compound  case  functional  remark  thermodynamic threshold (T = 0 K) [eV]
the gas-phase dissociative electron attachment e⁻ + GaBr3(OMe2) → GaBr3⁻ + Me2O  -  CCSD(T)//ωB97X-D3(BJ)  not checked against measurements  -0.94
process TeCl(NiPr2)(g) + e⁻ → Te(NiPr2)(g) + Cl⁺(g) + 2e⁻  -  r2SCAN-D4//ωB97X-D3(BJ)  not checked against measurements  15.75
gas-phase dissociative electron attachment e⁻ + CoH(iPr-amd) → Co(iPr-amd) + H⁻  iPr-amd: N,N'-diisopropylacetamidinato  ωB97M-V//ωB97X-D3(BJ)  not checked against measurements  2.33
gas-phase dissociative ionization e⁻ + Cr(CO)4(SMe2) → Cr(CO)3(SMe2) + CO⁺ + 2 e⁻  -  PBE0-D3(BJ)//ωB97X-D3(BJ)  not checked against measurements  15.84
isopropyl-cation channel of electron-impact ionization of gaseous Sc(iPr)Cl2, e⁻ + Sc(iPr)Cl2 → ScCl2 + (CH3)2CH⁺ + 2 e⁻  -  r2SCAN-D4//ωB97X-D3(BJ)  not checked against measurements  10.05
gas-phase dissociative ionization e⁻ + Si(OMe)3(dmp) → Si(OMe)2(dmp) + OCH3⁺ (rearranged) + 2 e⁻  dmp: 3-dimethylaminopropyl  r2SCAN-D4//ωB97X-D3(BJ)  not checked against measurements  12.16
gas-phase dissociative ionization e⁻ + Mg(NHMe)(NEtMe) → Mg(NHMe)⁺ + NEtMe + 2 e⁻  -  CCSD(T)//ωB97X-D3(BJ)  not checked against measurements  10.05
the gas-phase dissociative electron attachment e⁻ + AsMe2(tBu) → AsMe(tBu)⁻ + CH3  -  PBE0-D3(BJ)//ωB97X-D3(BJ)  not checked against measurements  1.94
gas-phase dissociative electron attachment e⁻ + TeCl(OSiMe3) → Te(OSiMe3) + Cl⁻  -  B2GP-PLYP-D3(BJ)//ωB97X-D3(BJ)  not checked against measurements  -0.87
gas-phase dissociative electron attachment e⁻ + Ge(NH2)(dmamp) → Ge(dmamp) + NH2⁻  dmamp: 1-dimethylamino-2-methyl-2-propoxo  PBE0-D3(BJ)//ωB97X-D3(BJ)  not checked against measurements  2.83
gas-phase dissociative electron attachment e⁻ + BMe2(tBu) → BMe2 + tBu⁻  -  r2SCAN-D4//ωB97X-D3(BJ)  not checked against measurements  3.76
gas-phase dissociative ionization e⁻ + SnH3(SMe) → SnH3 + SMe⁺ (rearranged) + 2 e⁻  -  r2SCAN-D4//ωB97X-D3(BJ)  not checked against measurements  10.75
gas-phase dissociative electron attachment e⁻ + AsMe2(NiPr2) → AsMe(NiPr2) + CH3⁻  -  PBE0-D3(BJ)//ωB97X-D3(BJ)  not checked against measurements  2.63
gas-phase dissociative electron attachment e⁻ + Mg(EtCp)(OH) → Mg(OH)⁻ + EtCp  -  r2SCAN-D4//ωB97X-D3(BJ)  not checked against measurements  2.25
dissociative ionization of gaseous Cr(C6H6) to Cr + C6H6⁺ + 2 e⁻ by electron impact  -  B2GP-PLYP-D3(BJ)//ωB97X-D3(BJ)  not checked against measurements  9.40
the gas-phase dissociative ionization e⁻ + SbMe2(OiPr) → SbMe2⁺ + OiPr + 2 e⁻  -  ωB97M-V//ωB97X-D3(BJ)  not checked against measurements  10.48
gas-phase dissociative ionization e⁻ + GeH3(SMe) → GeH3 + SMe⁺ (rearranged) + 2 e⁻  -  B2GP-PLYP-D3(BJ)//ωB97X-D3(BJ)  not checked against measurements  11.05
gas-phase dissociative ionization e⁻ + CoFCl(tmeda) → CoFCl⁺ + tmeda + 2 e⁻  tmeda: tetramethylethylenediamine  ωB97M-V//ωB97X-D3(BJ)  not checked against measurements  13.22
gas-phase ion-pair formation e⁻ + Mo(NMe2)3 → Mo(NMe2)2⁻ + NMe2⁺ (rearranged) + e⁻  -  r2SCAN-D4//ωB97X-D3(BJ)  not checked against measurements  8.69
gas-phase dissociative ionization e⁻ + BBr3(py) → BBr3 + pyridine⁺ + 2 e⁻  py: pyridine  CCSD(T)//ωB97X-D3(BJ)  not checked against measurements  10.48
gas-phase dissociative electron attachment e⁻ + MnCp(CO)(PF3) → Mn(CO)(PF3)⁻ + Cp  -  ωB97M-V//ωB97X-D3(BJ)  not checked against measurements; the double hybrid and the other functionals disagree; a ground state's spin is unsure; spin-contaminated  2.73
gas-phase dissociative electron attachment e⁻ + TeMe(OSiMe3) → TeMe + OSiMe3⁻  -  B2GP-PLYP-D3(BJ)//ωB97X-D3(BJ)  not checked against measurements  -0.13
gas-phase dissociative electron attachment e⁻ + Ge(OH)(iPr-amd) → Ge(OH) + iPr-amd⁻  iPr-amd: N,N'-diisopropylacetamidinato  ωB97M-V//ωB97X-D3(BJ)  not checked against measurements  1.81
neutral Cl atom loss from gas-phase SiCl2(thf) on electron-impact ionization, e⁻ + SiCl2(thf) → SiCl(thf)⁺ + Cl + 2 e⁻  thf: tetrahydrofuran  CCSD(T)//ωB97X-D3(BJ)  not checked against measurements  10.00
the gas-phase dissociative ionization e⁻ + SbMe2Ph → SbMePh⁺ + CH3 + 2 e⁻  -  r2SCAN-D4//ωB97X-D3(BJ)  not checked against measurements  9.30
gas-phase dissociative electron attachment e⁻ + MgCp(OSiMe3) → MgCp⁻ + OSiMe3  -  r2SCAN-D4//ωB97X-D3(BJ)  not checked against measurements  4.03
gas-phase ion-pair dissociation e⁻ + GeF4(PH3) → GeF3(PH3)⁺ + F⁻ + e⁻  -  CCSD(T)//ωB97X-D3(BJ)  not checked against measurements  8.87
the gas-phase ion-pair formation e⁻ + FeCpEt(CO)2 → FeCp(CO)2⁻ + C2H5⁺ + e⁻  -  PBE0-D3(BJ)//ωB97X-D3(BJ)  not checked against measurements; the double hybrid and the other functionals disagree  8.57
gas-phase dissociative ionization e⁻ + Ti(SiMe3)(OMe)3 → Ti(SiMe3)(OMe)2 + OCH3⁺ (rearranged) + 2 e⁻  -  PBE0-D3(BJ)//ωB97X-D3(BJ)  not checked against measurements  11.68
the gas-phase ion-pair formation e⁻ + Cr(CO)5(PH3) → Cr(CO)5⁻ + PH3⁺ + e⁻  -  r2SCAN-D4//ωB97X-D3(BJ)  not checked against measurements  8.80
gas-phase dissociative electron attachment e⁻ + Cu(nacnac)(NCMe) → Cu(NCMe)⁻ (as loosely held pieces) + nacnac  NCMe: acetonitrile, nacnac: N,N'-dimethyl-2,4-pentanediiminato  r2SCAN-D4//ωB97X-D3(BJ)  not checked against measurements  3.27
gas-phase dissociative electron attachment e⁻ + GeEtCl3 → GeCl3 + C2H5⁻  -  CCSD(T)//ωB97X-D3(BJ)  not checked against measurements  3.58